{"formula": "zinc-blende CdS", "sg": "F-43m", "case": "interstitial H, in the growth that favours it most, with chemical potentials relative to the elements of -0.71 eV for H", "xc": "r2SCAN with HSE06 band edges", "remark": "not checked against measurements", "formation energy with Fermi level at valence band top (charge +1) [eV]": 0.15, "formation energy with Fermi level at valence band top (charge -1) [eV]": 4.23, "formation energy with Fermi level in mid gap [eV]": 1.20}
{"formula": "GaN (wurtzite), Gd content 16.7% of cation sites", "case": "(0001) layer biaxially strained by +1%, one quasi-random Ga40Gd8N48 structure, one polar domain", "xc": "PBEsol", "remark": "not checked against measurements", "piezoelectric constant e33 [C/m²]": 1.42, "piezoelectric constant e31 [C/m²]": -0.48, "piezoelectric constant e15 [C/m²]": -0.27, "piezoelectric constant e31,f of a clamped film [C/m²]": -1.05}
{"formula": "the gas-phase dissociative ionization e⁻ + CH2ClI → CH2I + Cl⁺ + 2 e⁻", "xc": "r2SCAN-D4//ωB97X-D3(BJ)", "thermochemical threshold energy at 0 K [eV]": 16.23}
{"formula": "the reaction CH3C(CH2)C(CH2)(CH3)O* → dmbd* + O* on Ru(10-11)", "case": "dmbd: 2,3-dimethylbutadiene", "xc": "optB88-vdW//rev-vdW-DF2", "remark": "the same calculation in rev-vdW-DF2 missed its lab check", "activation barrier from the adsorbed reactant [eV]": 0.42}
{"formula": "amorphous InGaZnO4", "case": "Ga atom (bonded to 4 O; 3.65 Å from the defect) at an O vacancy (charge +2; the missing O was bonded to 2 In and 1 Zn; nearest metals Zn at 2.0 Å, In at 2.1 Å, In at 2.3 Å, Zn at 2.7 Å and Zn at 3.1 Å)", "xc": "r²SCAN", "remark": "not checked against measurements; a learned potential made the glass; without the cell's charged background, about 0.2 eV higher per unit of positive charge; with the core hole its sign may differ", "initial-state Ga 1s binding-energy shift (relative to its element's mean in the defect-free film) [eV]": 0.25, "initial-state Ga 1s binding-energy shift (relative to the same atom without the defect) [eV]": 0.10}
{"formula": "gaseous SnMe2(iPr)", "case": "name: isopropyldimethyltin", "xc": "ωB97X-D3(BJ)", "Hirshfeld charge on the Sn atom [e]": 0.35, "Hirshfeld charge on each methyl ligand [e]": -0.13, "Hirshfeld charge on the isopropyl ligand [e]": -0.09, "Hirshfeld spin population on the Sn atom": 0.72, "Hirshfeld spin population on each methyl ligand": 0.08, "Hirshfeld spin population on the isopropyl ligand": 0.11}
{"formula": "surface reaction SiHF2* → SiF2* + H* on the Ni-terminated δ-Ni2Si(100) surface (axes b < a < c)", "xc": "r2SCAN+rVV10//rev-vdW-DF2", "remark": "the same calculation in rev-vdW-DF2 missed its lab check; the top lies below the separated reactants or products", "activation barrier from the adsorbed reactant [eV]": 0.34}
{"formula": "3C-SiC", "sg": "F-43m", "case": "In on C's site", "xc": "r2SCAN with HSE06 band edges", "remark": "a charge may not be stable; this method missed its lab check", "transition level above valence band (0/-1) [eV]": 2.19, "transition level below conduction band (0/-1) [eV]": 0.03}
{"formula": "gaseous BBr3(SMe2)", "case": "name: tribromo(dimethyl sulfide)boron", "xc": "CCSD(T)//ωB97X-D3(BJ)", "remark": "not checked against measurements; DFT may falsely share the charge between the ion's pieces", "adiabatic ionization energy (the cation is in loosely held pieces) [eV]": 9.05}
{"formula": "SiHF3* → SiF3* + H* step on the Si-terminated RhSi(011) slab (MnP prototype, axes b < a < c)", "xc": "harmonic transition-state theory on RPBE//rev-vdW-DF2", "remark": "the saddle is mainly another motion than the bond's breaking; the reactant is unbound in this method, so this means little", "log10 of the forward rate constant in s⁻¹ (200 °C)": 9.7, "log10 of the forward rate constant in s⁻¹ (300 °C)": 10.0, "log10 of the forward rate constant in s⁻¹ (400 °C)": 10.2}
{"formula": "SiFI2* → SiFI* + I* on Ni/Si-terminated NiSi(111)", "xc": "harmonic transition-state theory on rev-vdW-DF2", "remark": "this method missed its lab check on barriers; the surface itself rearranges; an adsorbate has partly split", "log10 of the backward rate constant in s⁻¹ (300 °C, per site at unit coverages)": 5.9}
{"formula": "adsorption system of AlCl3 on hydroxylated In2O3(111) (bixbyite), 3.4 bridging OH nm^-2", "case": "coverage 0.56 × 10¹⁴ cm⁻², molecular state", "xc": "r2SCAN+rVV10", "remark": "at best metastable, as a reacted form is lower in r2SCAN+rVV10", "deformation energy of the surface [eV]": 0.63, "deformation energy of the adsorbate [eV]": 1.01, "interaction energy of the deformed adsorbate and surface [eV]": -4.91, "nonlocal dispersion term of the adsorption energy [eV]": -0.41, "zero-point energy change on adsorption [eV]": 0.04, "highest harmonic wavenumber of the adsorbate [cm-1]": 715}
{"formula": "single Ru adatom on Al-substituted Ta(110) (Al in 1/4 of the top layer)", "xc": "PBEsol", "remark": "the same calculation in r2SCAN+rVV10 missed its lab check on metal adatoms; the added element's arrangement is assumed", "adsorption energy from the free atom (negative if bound) [eV]": -7.593}
{"formula": "gas-phase ion-pair formation e⁻ + MoCl2(NMe2) → MoCl2⁻ + NMe2⁺ + e⁻", "xc": "CCSD(T)//ωB97X-D3(BJ)", "remark": "not checked against measurements; a ground state's spin is unsure; the ion is taken intact, though it has a lower isomer", "thermochemical threshold energy at 0 K [eV]": 10.01}
{"formula": "clean Ge0.875Sn0.125(001)-2×1, strained to the lattice of Ge (−1.9%)", "case": "reaction AsH3(g) → AsH2* + H* (dissociative adsorption) at the two atoms of one dimer (bare Ge and bare Ge), 2.56 nm² cell", "xc": "transition-state theory on r2SCAN+rVV10", "remark": "this method missed its lab check on barriers; one random arrangement of the alloy", "log10 of the rate of crossing the barrier in s⁻¹ (from the gas at 1 Torr, per free site, 300 °C)": 2.7, "log10 of the rate of crossing the barrier in s⁻¹ (from the gas at 1 Torr, per free site, 400 °C)": 2.7, "log10 of the rate of crossing the barrier in s⁻¹ (from the gas at 1 Torr, per free site, 500 °C)": 2.7, "log10 of the rate constant of crossing the barrier in s⁻¹ (from the adsorbed state, 300 °C)": 6.7, "log10 of the rate constant of crossing the barrier in s⁻¹ (from the adsorbed state, 400 °C)": 7.5, "log10 of the rate constant of crossing the barrier in s⁻¹ (from the adsorbed state, 500 °C)": 8.2}
{"formula": "reaction Ir(EtCp)(chd)* + O* → Ir(EtCp)* + cyclo[CH(O)CHCH2CH2CHCH]* on Ir(111)", "case": "chd: 1,3-cyclohexadiene", "xc": "r2SCAN+rVV10//rev-vdW-DF2", "remark": "this method puts whole depositions too far uphill", "reaction energy (each species adsorbed separately) [eV]": -2.78}
{"formula": "Et2O adsorbed on α-cristobalite SiO2(101) with 4.9 single silanols per nm²", "case": "coverage 0.61 × 10¹⁴ cm⁻², molecular state", "xc": "HSE06-D3//r2SCAN+rVV10", "remark": "the same calculation in r2SCAN+rVV10 missed its lab check", "adsorption energy (negative if bound) [eV]": -0.81}
{"formula": "freestanding (001)-oriented tetragonal Hf0.5Zr0.5O2 (P42/nmc) thin film with a thickness of 5 cation layers", "case": "indexing cell: 3.6 × 3.6 × 5.2 Å, cation order: alternating Hf/Zr planes, adsorbates: none", "xc": "r2SCAN+rVV10", "remark": "not checked against measurements", "mean bond length in cation layer 1 (counted from the surface, mean of both faces) [Å]": 2.048, "mean bond length in cation layer 2 (counted from the surface, mean of both faces) [Å]": 2.107, "mean bond length in cation layer 3 (counted from the surface, mean of both faces) [Å]": 2.122}
{"formula": "pristine p(2×2)-reconstructed Si(100) with buckled dimers", "case": "O atom (bonded to H and C, and to Si of the surface) of intact adsorbed EtOH, surface concentration Γ = 0.85 nm⁻²", "xc": "r2SCAN+rVV10", "bond length O-H [Å]": 0.97, "bond length O-C [Å]": 1.48, "bond length O-Si (to the surface) [Å]": 1.89, "height above the adsorbate-free surface's top heavy atom [Å]": 1.3}
{"formula": "Ca5Ge3", "sg": "I4/mcm", "case": "r2SCAN lattice parameters and atomic positions", "xc": "LAK + Boltzmann transport with a constant mean free path", "remark": "the same calculation in r2SCAN missed its lab check; the structure isn't fully relaxed; its Fermi surface is small, so slight doping could change this greatly; a component's sign depends on the scattering that is assumed", "ordinary weak-field Hall coefficient at 295 K (negative if electron-like) (field along a) [×10⁻¹⁰ m³/C]": 33.0, "ordinary weak-field Hall coefficient at 295 K (negative if electron-like) (field along c) [×10⁻¹⁰ m³/C]": -111, "ordinary weak-field Hall coefficient at 295 K (negative if electron-like) (averaged over directions) [×10⁻¹⁰ m³/C]": -14.9}
{"formula": "β-Si3N4(0001) covered with NH2 (6.0 nm⁻²) and NH (6.0 nm⁻²)", "case": "band of the symmetric N-H stretch of hydrogen-bonded NH2 bonded to Si (the lower in wavenumber of 2 such; 2 modes per cell) at the reacting site after the step N-MoF5* + N2H4 → N-MoF4(NHNH2)* + HF (earlier: MoF6 binds at N-H and loses F as HF; one surface proton had also moved), computational cell 1.5 nm² in area", "xc": "r2SCAN+rVV10", "remark": "such values missed their lab check in r2SCAN+rVV10; the product may have lower forms", "harmonic wavenumber (intensity-weighted mean) [cm-1]": 3468, "harmonic wavenumber with D in place of H [cm-1]": 2508}
{"formula": "bare Co(0001)", "case": "reaction Ta(NMe2)5 → Ta(NMe2)4* + NMe2* (Ta(NMe2)5 = pentakis(dimethylamido)tantalum), 0.84 nm² cell, gas at 10 Pa", "xc": "transition-state theory on optB88-vdW//r2SCAN+rVV10", "remark": "r2SCAN+rVV10 missed its lab check on sticking probabilities; crowded by its periodic images; with estimated vibrations", "log10 of the rate constant of the reaction from the adsorbed state in s⁻¹ (250 °C)": 0.0}
{"formula": "gas-phase abstraction MoH2Cp2 + CH3 → MoHCp2 + CH4", "xc": "ωB97X-D3(BJ)", "Hirshfeld charge on the Mo in the first product [e]": 0.36, "C-H distance (new bond in the second product) [Å]": 1.10, "C-H Mayer bond order (new bond in the second product)": 1.00, "Hirshfeld charge on the C in the second product [e]": -0.17}
{"formula": "wurtzite aluminum nitride", "sg": "P63mc", "case": "aluminum antisite on the nitrogen site, in the q = +2 charge state", "xc": "r²SCAN", "remark": "such values missed their lab check, which had only other elements", "initial-state Al 2p binding-energy shift from the perfect crystal (one atom 0.5 Å from the defect's centre) [eV]": 1.00, "initial-state Al 2p binding-energy shift from the perfect crystal (one atom 2.2 Å from the defect's centre) [eV]": 0.72, "initial-state Al 2p binding-energy shift from the perfect crystal (one atom 2.3 Å from the defect's centre, the lower in value of 2 sorts there) [eV]": 0.88, "initial-state Al 2p binding-energy shift from the perfect crystal (one atom 2.3 Å from the defect's centre, the higher in value of 2 sorts there) [eV]": 1.28, "initial-state Al 2p binding-energy shift from the perfect crystal (one atom 2.6 Å from the defect's centre) [eV]": 1.44, "initial-state Al 2p binding-energy shift from the perfect crystal (one atom 3.2 Å from the defect's centre) [eV]": 1.32}
{"formula": "gas-phase reaction RuBr3 + NH3 → RuBr2(NH2) + HBr", "xc": "ωB97M(2)//PBE0-D3(BJ)", "remark": "not checked against measurements; the products need a change of spin; the barrier from the reactants' complex may be much higher", "activation enthalpy at 298 K (one step, from separated reactants) [kJ/mol]": 56.3}
{"formula": "adsorbate-free Rh (111) facet", "case": "Al atom (bonded to C and Cl, and to 3 Rh of the surface) of intact adsorbed AlMe2Cl, surface concentration Γ = 1.01 nm⁻²", "xc": "r2SCAN on r2SCAN+rVV10 geometries", "remark": "partly dissociated, with a bond stretched by over 18%; at best metastable, as a reacted form is lower", "Bader charge of Al (ground state) [e]": 2.18, "Bader charge of Al (with the core hole, counting its charge) [e]": 1.66, "adsorbate's gain of Bader electrons with the core hole (which overstates the charge transfer)": 1.25}
{"formula": "EI fragmentation BCl3(AsH3) + e⁻ → [AsH3]⁺ + BCl3 + 2e⁻ (gas phase)", "xc": "ωB97M-V//ωB97X-D3(BJ)", "remark": "not checked against measurements", "thermochemical threshold energy at 0 K [eV]": 9.63}
{"formula": "a-Ga2O3", "case": "Ga atom (neighbours O at 1.87, 1.89, 2.01 and 2.04 Å; H at 1.65 Å; nearest metal Ga at 2.79 Å; 1.65 Å from the defect) at an O vacancy holding one H (charge +1; as H on metal; the missing O was bonded to 3 Ga; nearest metals Ga at 1.8 Å, Ga at 2.0 Å, Ga at 2.9 Å, Ga at 3.0 Å and Ga at 3.4 Å)", "xc": "r2SCAN ΔSCF", "remark": "not checked against measurements; a learned potential made the glass; without the cell's charged background, about 0.2 eV higher per unit of positive charge", "core-level Ga 2p binding-energy shift (relative to its element's mean in the defect-free film) [eV]": 0.06}
{"formula": "cadmium telluride (CdTe)", "sg": "F-43m", "case": "shear displacement of 1/2[1-10] across the (111) slip plane, shuffle plane, 3% compression along the slip-plane normal, work done against that constant stress included", "xc": "r²SCAN", "slip vector length [Å]": 4.637}
{"formula": "the reaction NH* + O* → OH* + N* on Si-terminated Mo5Si3(110)", "xc": "RPBE//rev-vdW-DF2", "activation barrier from the separately adsorbed reactants [eV]": 1.89}
{"formula": "Ag_6 on hydroxylated α-Al2O3(0001) (15.3 bridging OH nm⁻²)", "case": "lowest-energy isomer identified, without surface reaction", "xc": "HSE06+D3(BJ)//r2SCAN+rVV10", "remark": "the same calculation in r2SCAN+rVV10 missed its lab check; the flat form isn't level", "binding energy per atom against isolated adatoms (positive if bound) [eV]": 1.18, "binding energy per atom against free atoms (positive if bound) [eV]": 1.72, "energy to split into adsorbed clusters of 4 and 2 atoms [eV]": 1.59}
{"formula": "(110) twinning interface in monoclinic ZrO2", "xc": "r²SCAN", "remark": "not checked against measurements; a lower structure may exist; the work of separation may be too high; may not be converged", "work of separation [J/m²]": 2.84}